compound & space group & system & theory & computed smallest direct gap [eV] \\
\hline
HfZrSnS6 (hafnium zirconium tin sulfide) & Cm, #8 & -1% biaxial strain in the (001) plane & CAM-B3LYP & 5.219 \\
KLuO2 (potassium lutetium oxide) & P6_3/mmc, #194 & +6.75% shear strain between [1-100] and [11-20] & GGA-PBEsol & 3.534 \\